Calculated properties

TiWO5 (Amm2), +2.4% biaxial strain in the (010) plane; PBE; a: 3.878 Å; b-axis length: 3.778 Å; cell length c: 13.15 Å; density: 5.372 g cm⁻³; ⟨dNN⟩: 1.914 Å; shortest bond length from W to its first coordination sphere: 1.823 Å
NbTa2TiN4 (R3m); r²SCAN; a: 3.076 Å; cell length c: 30.42 Å; density: 11.16 g cm⁻³; ⟨dNN⟩: 2.163 Å; shortest bond length from Ta to its first coordination sphere: 2.168 Å; distance from tantalum to the furthest atom in its first coordination sphere: 2.190 Å
Bi2AlPbLi (Pmmm), biaxially strained by +1.2% in the (001) plane; LDA; a: 3.473 Å; b-axis length: 4.730 Å; cell length c: 9.183 Å; density: 7.254 g cm⁻³; ⟨dNN⟩: 2.880 Å; shortest bond length from Pb to its first coordination sphere: 2.934 Å
Sn4Ir3Fe (R3), biaxially strained by +2.4% in the (0001) plane; PBEsol (remark: not the ground state); a: 7.443 Å; cell length c: 8.555 Å; density: 13.44 g cm⁻³; ⟨dNN⟩: 2.650 Å; shortest bond length from Ir to its first coordination sphere: 2.652 Å; distance from iridium to the furthest atom in its first coordination sphere: 3.457 Å